Compound; Symmetry; System; Functional; Remark; Result
(0001) face of beta-Si₃N₄ bearing 6.0 NH₂ and 6.0 NH species per square nanometre; -; "F atom (bonded to Si; one of 2 alike) of intact adsorbed SiF2, coverage 0.67 per nm²"; r²SCAN+rVV10; at best metastable, as a reacted form is lower; "bond distance R(F–Si) 1.64 Å; Δz above the uppermost heavy atom of the adsorbate-free surface 2.5 Å"
surface-bound CHC on the Al-terminated (001) plane of theta-phase CuAl₂; -; 1.46 nm² cell; rev-vdW-DF2; "the surface itself rearranges; lies above a mixture of thinner and denser layers in rev-vdW-DF2"; "electron work function at a surface coverage of 4.1 nm⁻² 4.14 eV; mean atoms-in-molecules (Bader) net charge per adsorbate at 4.1 per square nanometre -2.42 e"
amorphous InGaZnO₄ with a surface OH density of 6.9 nm⁻²; -; Si atom (bonded to H and 3 N, and to O of the surface) of intact adsorbed SiH(NMe2)3, coverage 0.86 per nm²; r²SCAN on r²SCAN+rVV10 geometries; "one small patch, and a learned potential made the glass; the surface is metastable, as it has a lower form; at best metastable, as a reacted form is lower"; "ground-state Bader charge of Si 2.98 e; net Bader charge of the core-ionized silicon atom, core-hole charge included 2.66 e; extra electrons in the adsorbate's Bader volumes with the core hole relative to the ground state (overestimate of charge transfer) 0.24"
bare C54-phase TiSi₂(001); -; intact adsorbed WF6, coverage 0.64 per nm²; r²SCAN on r²SCAN+rVV10 geometries; "the thin slab distorts; the surface is metastable, as it has a lower form; at best metastable, as a reacted form is lower"; adsorbate-modified work function 5.16 eV
α-aluminium oxide; -; silicon–vacancy defect pair (Si_Al–V_Al), charge 0, spin 1, about C1 symmetry, nucleus: Al with 6 O at 1.84 to 1.99 Å, 1.87 Å from the atom with the most spin, mean of 2 alike; r²SCAN on HSE06 geometries; -; "²⁷Al CQ -1.63 MHz; net unpaired spin inside the atomic Voronoi polyhedron -0.005 electrons"
reaction Sc(MeCp)3(g) + 9/4 [AlH(CH3)2]2(g) → Al3Sc(s) + 3/2 Al(CH3)3(g) + 3 cyclo[C(CH2)CHCHCHCH](g) + 3/2 H2(g) + 9/2 CH4(g); -; -; rev-vdW-DF2; this method missed its lab check, putting depositions too far uphill; "ΔE_elec of reaction 3.84 eV; ΔG_rxn (200 °C, each gas at 1 bar) -0.85 eV; ΔG_rxn (300 °C, each gas at 1 bar) -1.76 eV; ΔG_rxn (400 °C, each gas at 1 bar) -2.66 eV"
removal of OAc from gaseous Mn(OAc)₂ to leave Mn(OAc); -; -; ωB97M-V//ωB97X-D3(BJ); not checked against measurements; D_0 4.98 eV
the gas-phase reaction LaBr2 → LaBr + Br; -; -; PBE0-D3(BJ); "not checked against measurements; a ground state's spin is unsure"; "bond dissociation enthalpy at 298 K 445.7 kJ mol⁻¹; entropy change of the reaction at 298 K and 1 bar 105 J/(mol K)"
amorphous In-Ga mixed oxide with a molar In-to-Ga ratio of 2:1; -; O atom (bonded to 4 In at 2.08 to 2.42 Å), defect-free, quenched sample 1; r2SCAN; "such values missed their lab check; a learned potential made the glass"; "¹⁷O quadrupolar coupling constant C_Q 2.94 MHz; η (EFG) 0.25"
EtSH adsorbed on hydroxylated anatase TiO2(001), with 4.7 terminal OH per nm²; -; coverage 0.78 per nm², intact; RPBE-D3//r²SCAN+rVV10; "not checked against measurements; the real surface's reconstruction is left out"; adsorption energy (negative if bound) -0.56 eV
OH-terminated amorphous HfO₂ (6.7 OH nm⁻²); -; "reaction O-H* + HfCl4 → O-HfCl3* + HCl at a full inhibitor layer of iodoethane (bound by EtI → C2H5* + I*; 1.7 per nm²), less one molecule per cell,, 1.19 nm² cell, gas at 10 Pa"; transition-state theory on r²SCAN+rVV10; "not checked against measurements; one patch of a glass that a learned potential made; with estimated vibrations"; "Arrhenius activation energy referenced to the adsorbed state at 250 °C 1.52 eV; lg(A/s⁻¹) for the forward reaction of the adsorbed reactant, T = 250 °C 13.1; log10[k(250 °C)/s⁻¹] for the adsorbed precursor state reacting -1.5; log kb (base 10, backward reaction, s⁻¹) at 250 °C 5.3; −kB d ln k_des/d(1/T) of the gaseous product at 250 °C 0.52 eV; log10 of the pre-exponential of the product desorption step in s⁻¹ at 250 °C 14.2"
P21/c-phase ZrO₂ with 6.25% of cation sites Y, 3.12% of cation sites Ge and 1.56% of O sites vacant to compensate charge; -; stress-free, one quasi-random Zr29Y2GeO63 cell; PBEsol; -; "mean static dielectric constant at fixed strain 20.1; lowest eigenvalue of the clamped static dielectric tensor 17.0; intermediate principal component of the static permittivity tensor (clamped) 20.9; highest principal static k value at fixed strain 22.6"
vacancy-compensated Er-doped Pca2₁ ZrO₂, Er on 6.25% of cation sites and vacancies on 1.56% of O sites; -; (111) film at -2% biaxial strain, one quasi-random Zr30Er2O63 cell, single domain, axis 1 the long one and 3 along the polarization as counted from fluorite; r2SCAN; not checked against measurements; piezoelectric modulus d33,f of a laterally clamped film along the surface normal -3.89 pm/V
amorphous In-Ga-Zn oxide (In:Ga:Zn = 2:1:1); -; O atom (neighbours Zn at 1.96 Å (which has 4 O), In at 2.09 Å (6 O), In at 2.10 Å (6 O)), defect-free, quenched sample 2; r2SCAN; "not checked against measurements; a learned potential made the glass"; initial-state O 1s core-level binding energy shift relative to the O average in the defect-free film -0.47 eV
180° domain wall on the (110) plane of Pca2_1 Hf₀.₅Zr₀.₅O₂; -; with the tetragonal pattern reversed and the polar layers shifted by half a cell, cations ordered in planes that alternate along c; LDA on r²SCAN+rVV10 geometries; "not checked against measurements; the cell's two walls differ"; "domain-wall energy 742.1 mJ/m²; coherent domain-wall motion barrier per step, with O kept in its cation tetrahedron 156.3 mJ/m²"
gaseous SnCl4(PH3); -; -; PBE0-D3(BJ); -; "total dipole moment 4.82 D; E_HOMO -8.56 eV; calculated HOMO-LUMO energy gap 5.55 eV; ZPE 82.0 kJ mol⁻¹; standard-state entropy at 298 K 446 J/(mol K); harmonic wavenumber of the strongest infrared band 383 cm-1"
H-covered (11-20) surface of 4H-SiC; -; reaction SiH2(g) + H* → SiH3* (insertion in a surface bond) at a surface Si atom, 1.07 nm² cell; r²SCAN+rVV10; not checked against measurements; "barrier height referenced to the adsorbed state 0.05 eV; energy barrier of the reverse step 1.62 eV"
amorphous In-Ga-Zn oxide (In:Ga:Zn = 1:3:2); -; O atom (bonded to 2 Ga and 2 Zn at 1.94 to 2.10 Å), defect-free, quenched sample 3; HSE06 on r²SCAN geometries; "such values missed their lab check; a learned potential made the glass"; ¹⁷O quadrupolar coupling constant C_Q 3.14 MHz
gas-phase reaction In(iBu)3 → In(iBu)2 + iBu; -; -; CCSD(T)//PBE0-D3(BJ); not checked against measurements; bond dissociation enthalpy at 298 K 254.5 kJ mol⁻¹
beta-gallia; -; gallium-site vacancy (V_Ga), charge +2, spin 3/2, on the Ga site with 4 O at a mean 1.84 Å, about C1 symmetry, nucleus: Ga with 6 O at 1.90 to 2.11 Å, 1.98 Å from the atom with the most spin; DD-PBE0 on HSE06 geometries; "a lower, rearranged state exists; the state is in doubt; the ground state is unsure"; "⁶⁹Ga nuclear quadrupole coupling eQV_zz/h 17.9 MHz; net unpaired spin inside the atomic Voronoi polyhedron -0.007 electrons"
NbAl₃ (niobium trialuminide); I4/mmm, #139; D022 structure, in tension along [110], other stresses relaxed; PBEsol; -; "true stress at 15% tensile strain 24.5 GPa; true stress at 17.5% tensile strain 25.5 GPa; true stress at 20% tensile strain 25.8 GPa; true stress at 22.5% tensile strain 25.0 GPa"
gaseous CoF(CO)3; -; name: tricarbonylfluorocobalt; B2GP-PLYP-D3(BJ)//ωB97X-D3(BJ); "a ground state's spin is unsure; spin-contaminated"; Eel(S = 0) − Eel(S = 1) -0.28 eV
hydrogen-terminated silicon (110) with one Si-H bond per top-layer atom; -; etch step (*Si)(*SiH)2SiCl + HCl(g) → (*Si)(*SiH)SiCl2 + *SiH2 (HCl breaking the Si-Si chain bond), 1.25 nm² cell; HSE06-D3(BJ)//r²SCAN+rVV10 with a ωB97M-V cluster correction; r2SCAN+rVV10 missed its lab check on barriers; "E_act (adsorbed reactants → TS) 2.18 eV; transition-state energy relative to the separated reactants 1.99 eV; Ea (reverse) 1.24 eV"
OH-terminated amorphous SiO₂ (4.1 OH nm⁻²); -; "reaction [C4H10O2Si]H* + HfCp(NMe2)3 → [C4H10O2Si]Hf(C5H5)(NMe2)2* + HNMe2 (HfCp(NMe2)3 = (cyclopentadienyl)tris(dimethylamido)hafnium) at a full inhibitor layer of butyltrihydroxysilane (bound by Si(nBu)(OH)3 + H* → SiC4H11O2* + H2O; 2.8 per nm²), 1.45 nm² cell"; ωB97M-V//r²SCAN+rVV10; "not checked against measurements; from a constrained structure, not a true saddle; one patch of a glass that a learned potential made; the slab has a lower form; the true top may be higher"; "transition-state energy relative to the separated reactants -0.63 eV; surface reaction barrier starting from the adsorbed state 0.50 eV"
the gas-phase dissociation SiH(NMe2) → Si(NMe2) + H; -; -; ωB97M-V//ωB97X-D3(BJ); not checked against measurements; D_0 3.26 eV
NO adsorbate layer on Si-terminated IrSi(011), indexed with b < a < c; -; 1.57 nm² cell; rev-vdW-DF2; not checked against measurements; "average chemisorption or physisorption energy per adsorbate at 0.6 per nm², negative if bound -1.57 eV; average chemisorption or physisorption energy per adsorbate at 2.5 per nm², negative if bound -1.66 eV; average chemisorption or physisorption energy per adsorbate at 3.8 per nm², negative if bound -1.69 eV"
Kr–Pd pair (neutral atoms, isolated); -; lowest electronic state found, positive if the Pd end is positive; scalar-relativistic r²SCAN; -; "dipole at 1.3 Å internuclear separation 1.59 D; dipole at 1.4 Å internuclear separation 1.62 D; dipole at 1.5 Å internuclear separation 1.52 D; dipole at 1.6 Å internuclear separation 1.32 D; dipole at 1.8 Å internuclear separation 0.83 D; dipole at 2 Å internuclear separation 0.33 D"
gaseous RhClBr2; -; name: dibromochlororhodium; binary-encounter-Bethe (BEB) theory on Hartree-Fock orbitals with an ωB97M-V threshold; "not checked against measurements; Hartree-Fock's electronic state may differ from DFT's; a ground state's spin is unsure"; "total electron ionization cross section at 70 eV 15.1 Å²; total electron ionization cross section at 100 eV 14.5 Å²; total electron ionization cross section at 200 eV 11.4 Å²; total electron ionization cross section at 500 eV 6.65 Å²; total electron ionization cross section at 1000 eV 4.02 Å²"
initially clean m-ZrO₂(-111) with an adsorbed HF density of 6.8 × 10¹⁴ cm⁻²; -; 1.33 nm² cell; r²SCAN+rVV10; "a rebuilt layer, which a real surface needn't reach; from a provisional projection"; "average Zr-O back-bond ICOHP before surface modification (bonds that stay intact, surface Zr that receives 1 added F) -3.97 eV; back-bond strength as mean ICOHP after modification, intact Zr–O bonds of surface Zr bonded to 1 added F -3.97 eV"
S–Pb pair (neutral atoms, isolated); -; lowest electronic state found, relative to the separate atoms; scalar-relativistic CCSD(T); "not checked against measurements; lacks spin-orbit coupling, which matters here"; "potential energy of interaction with the atoms 1 Å apart 155.1 eV; potential energy of interaction with the atoms 1.1 Å apart 101.1 eV; potential energy of interaction with the atoms 1.2 Å apart 66.48 eV; potential energy of interaction with the atoms 1.3 Å apart 43.39 eV; potential energy of interaction with the atoms 1.4 Å apart 27.55 eV; potential energy of interaction with the atoms 1.5 Å apart 16.59 eV"
gaseous SiF(SH); -; name: fluoro(sulfanyl)silicon; binary-encounter-Bethe (BEB) theory on Hartree-Fock orbitals with an ωB97M-V threshold; not checked against measurements; "σ_max (total electron-impact ionization) 7.73 Å²; electron energy E_max at peak ionization cross section 68 eV"
amorphous WO₃ slab with a surface OH density of 4.1 per nm², modeling the native oxide on tungsten; -; reaction O-H* + HfCp(NMe2)3 → O-Hf(C5H5)(NMe2)2* + HNMe2 (HfCp(NMe2)3 = (cyclopentadienyl)tris(dimethylamido)hafnium), 1.46 nm² cell, gas at 10 Pa; transition-state theory on optB88-vdW//r²SCAN+rVV10; "r2SCAN+rVV10 missed its lab check on sticking probabilities; an upper limit; no saddle was found; one patch of a glass that a learned potential made"; log10 of the reaction probability per impingement at T = 250 °C 0.0